Simulation summary

compound  symmetry  system  method  remark  result
zinc blende GaP  -  defect pair of a zinc-on-gallium substitution and hydrogen in an interstitial position, in its lowest form at each charge  HSE  not checked against measurements  V_rel (q = 0) 9.5 Å3; rate of change of formation energy with (001) in-plane biaxial tensile strain at charge 0 -60 meV/%; strain derivative of the defect formation energy for uniaxial stress along [110] (tensile strain positive), charge state 0, minimum over defect orientations -38 meV/%; maximum ∂E_form/∂ε over orientations, uniaxial tension along [110] with lateral relaxation, charge state 0 -20 meV/%
clean C54 TiSi2(001) surface  -  surface Ti atom (bonded to 8 Si, and to C of the adsorbate; level with the adsorbate-free surface's top heavy atom) beside reacted SiMe3F (split into C3H9Si (on Si and Ti) and F (on Ti)), coverage 0.64 per nm²  r²SCAN+rVV10  the thin slab distorts; the surface is metastable, as it has a lower form; other products may be lower  smallest bond length d(Ti–Si) 2.56 Å; distance from Ti to its farthest bonded Si neighbor 2.97 Å; substrate–adsorbate bond distance d(Ti–C) 2.70 Å
hydroxylated monoclinic ZrO2(-111), with 4.5 bridging OH per nm²  -  Mo atom (bonded to O and 4 Cl, and to 2 O of the surface) of intact adsorbed MoOCl4, coverage 0.75 per nm²  r²SCAN ΔSCF on r²SCAN+rVV10 geometries  its lab check passed, but had no case like this; its calibration, in a metal, may not carry over; a bond of the surface opens; less sure, as electrons probably drifted into a level that the hole pulls down; functionals disagree widely; less sure for a transition metal in a compound  Mo 3d5/2 binding energy (referenced to the vacuum level of the adsorbate-free surface, calibrated to one measured line) 237.54 eV
SiH3(NiPr2) on unpassivated Cu2O(111)  -  coverage 0.81 per nm², intact  rev-vdW-DF2//r²SCAN+rVV10  not checked against measurements; at best metastable, as a reacted form is lower in r2SCAN+rVV10  adsorption energy (negative if bound) -1.14 eV
amorphous InGaZnO_x (In/Ga/Zn molar ratio 3/2/1)  -  O atom (bonded to 2 In and 2 Zn at 1.88 to 2.48 Å), defect-free, quenched sample 5  LAK on r²SCAN geometries  such values missed their lab check; a learned potential made the glass; the sign means little, as η is near 1  ¹⁷O quadrupole coupling C_Q (eQV_zz/h) -1.43 MHz
diamond-cubic Ge  Fd-3m  cobalt at a substitutional site, at the measured lattice, charge -2, spin 3/2, about Td symmetry, nucleus: Ge with 4 Ge at 2.44 to 2.45 Å, 6.18 Å from the atom with the most spin, mean of 12 alike  DD-PBE0 on HSE06 geometries  -  net spin within the atom's Voronoi cell 0.017 electrons
otherwise hydrogen-terminated Si(110) surface  -  band of the Si-H stretch of SiH bonded to three Si (2 modes per cell) beside the reacting site before the step SiH2Cl2(g) → SiH2Cl* + Cl* (at two bonded surface atoms (bare Si and bare Ge)), 1.3 nm² cell  rev-vdW-DF2  -  mean length of the bonds involved in the stretch 1.509 Å
Ir(111) with one fcc-bound O atom per four top-layer Ir atoms (2×2 periodicity)  -  Br atom (bonded to Ir of the surface) of adsorbed atomic Br, coverage 0.98 per nm²  RPBE ΔSCF on r²SCAN+rVV10 geometries  not checked against measurements  ΔBE(Br 3d5/2) vs. Br bonded to H in HBr(g) (adsorbate-free surface work function Φ added) -4.37 eV
HfO2(-111) (monoclinic, hydroxylated, terminal OH 2.3/nm², bridging OH 2.3/nm²)  -  band of the symmetric Hf-O stretch of OH bonded to two Hf (mixed with the bend of OH bonded to two Hf; Hf-O stretch of OH bonded to two Hf; 2 modes per cell) at the reacting site after the step O-H* + HfBr4 → O-HfBr3* + HBr, 1.3 nm² cell  rev-vdW-DF2  not checked against measurements; the product may have lower forms; less sure, as it couples to atoms that were held  IR intensity per cell with the field normal to the surface 11 km/mol
orthorhombic Hf0.5Zr0.5O2 slab between the (111) surfaces of two TiN electrodes, with a further 5.6 O atoms per square nanometre  -  Ti atom (bonded to 4 N at 2.05 to 2.13 Å and 2 O at 2.14 to 2.21 Å; bonded to the added N; in the electrode's outer plane that the polarization points towards) at N on O's site (1.5 Å outside the electrode's outer plane that the polarization points towards) in a stack  r²SCAN  one small model of the interface; the oxide has a head-to-head domain wall  q_Bader(Ti) in the ground state 1.78 e
beta-Ga2O3  -  defect pair of a germanium-on-gallium substitution and a titanium-on-gallium substitution, charge +1, spin 1/2, on the Ga site with 4 O at a mean 1.84 Å and the Ga site with 6 O at a mean 2.00 Å, about C1 symmetry, nucleus: Ti with 6 O at 1.96 to 2.13 Å, part of the defect and with the most spin  PBEsol on HSE06 geometries  transition-metal guests' couplings missed their lab check; much of the isotropic part may be the PAW potential's error; the orbital term is left out, and may be large  ⁴⁷Ti isotropic hyperfine coupling constant 23.9 MHz
CH3C(CH)NH2 adsorbed on Al/Cu-terminated θ-CuAl2 (101) slab  -  -  r²SCAN+rVV10//rev-vdW-DF2  the same calculation in rev-vdW-DF2 missed its lab check  reaction energy to form it from the gases CH4, NH3 and H2 2.68 eV